PBEsol+SOC gives a vanadium-on-Ti substitution in tetragonal Mg2ZrTiO6 [No. 99] (site fraction 1/4) a total magnetic moment per cell of 1 μB, a largest atomic spin magnetic moment of 0.916 μB and a largest orbital moment magnitude on any atom of 0.026 μB.

r2SCAN+D3(BJ) predicts that a Si-on-Al substitution in monoclinic Rb6AlSb3 [No. 11] (site fraction 1/4) (remark: doubtful: the moment doesn't fit the electron count, so bands are partly filled on this k-mesh) has a total magnetic moment per cell of 0.750 μB and a largest atomic spin magnetic moment of 0.194 μB.

r2SCAN+rVV10 gives a Sc-on-Ti substitution in triclinic Ca4TiN4 [No. 2] (site fraction 1/4) a total magnetic moment per cell of 0.978 μB and a largest atomic spin magnetic moment of 0.160 μB.

r²SCAN predicts that Cr substituting for Ta in Ta2O5 [Pmmn] (25% Cr) has a total magnetic moment per cell of 1 μB.

r²SCAN gives Zr substituting for V (site 1 of 3) in V5S8 [C2/m] (1 in 10) a total magnetic moment per cell of 17 μB and a largest atomic spin magnetic moment of 1.984 μB.

mBJ predicts that an As-on-S substitution (site 3 of 3) in monoclinic ordered SnS1.5Se0.5 [No. 8] (x_As = 8.33%) has a total magnetic moment per cell of 1 μB and a largest atomic spin magnetic moment of 0.288 μB.

PBEsol predicts that a Ca-on-Ga substitution (site 2 of 2) in monoclinic Ga2Se3 (site fraction 1/20) has a total magnetic moment per cell of 1 μB and a largest atomic spin magnetic moment of 0.255 μB.

PBEsol predicts that a neutral Li vacancy (site 2 of 2) in Li3AlGa2O6 [C2/m] (36-atom cell) has a total magnetic moment per cell of 0.995 μB and a largest atomic spin magnetic moment of 0.090 μB.